First-principles data

At the B3LYP level, cubic SiS₂ (space group Pa3̄) (remark: doubtful: it includes the strain energy of another functional's geometry) shows an energy relative to the C2/m phase of 363.9 meV atom⁻¹.

According to r²SCAN+D3(BJ), fluorite-type SiO₂ (space group Fm3̄m) (remark: doubtful: it includes the strain energy of another functional's geometry) has an energy relative to the C2/m phase of 1129 meV atom⁻¹.